When the (0001) Hf6PtAl2 surface [P-62m] (top layer Hf3Al2, then Hf3Pt) is calculated with r2SCAN, the work function is 3.32 eV.
We ran r2SCAN on the (001) YMg10Ag2 surface [Fmmm] (top layer 2 Mg, then 2 Mg and 2 Mg) and found that its work function is 3.91 eV.
When the (0001) Ba3Au2 surface [R-3] (top layer Ba, then 3 Ba) is calculated with r2SCAN, the work function is 2.37 eV.
When the (10-11) BaPdSb surface [P-6m2] (top layer Sb, then Ba) is calculated with r2SCAN+rVV10, the work function is 3.84 eV.
When the (001) surface of Co4Al3Ge [Pmmm] (ending in Co over Al) is calculated with r2SCAN, the work function is 4.69 eV.
We ran r2SCAN on the (100) NdAuAl surface [Pnma] (top layer Nd, then Al) and found that its work function is 2.37 eV.
When the (011) surface of Ti3Mn2RuSi3 [Amm2] (ending in TiMnSi over Ru) is calculated with r2SCAN, the work function is 4.33 eV.
When the (10-10) HoV6Sn6 surface [P6/mmm] (top layer HoV2Sn2, then 2 Sn) is calculated with r2SCAN, the work function is 3.93 eV.
We ran r2SCAN on the (012) surface of CoNi3Si4 [P21/m] (ending in 4 Si over CoNi3) and found that its work function is 4.64 eV.
We ran r2SCAN on the (10-11) Sr(BF4)3 surface [P6_3/m] (top layer half a plane of F, then F (out of BF), F (out of BF), B (out of BF), F, B (out of BF), half a plane of F and 3 F) (remark: The work function lies outside the usual range, so it may be wrong) and found that its work function is 10.31 eV.
When the (100) Lu2Cr2C3 surface [C2/m] (top layer C, then Lu) is calculated with r2SCAN, the work function is 4.71 eV.
When the (100) Ca3MgPd3 surface [Cmcm] (top layer Ca3MgPd3, then Ca3MgPd3) is calculated with r2SCAN, the work function is 3.19 eV.
When the (10-10) niobium arsenide surface [P-6m2] (top layer As, then Nb) is calculated with r2SCAN, the work function is 5.37 eV.
When the (10-11) LaNi3 surface [R-3m] (top layer Ni, then La) is calculated with r2SCAN, the work function is 3.14 eV.
We ran r2SCAN on the (001) Sc3RuZn2 surface [P4/mmm] (top layer Zn, then Sc and Zn) and found that its work function is 4.15 eV.
When the (100) U4Tc7Ge6 surface [Im-3m] (top layer U4Tc2, then Ge) is calculated with r2SCAN, the work function is 3.45 eV.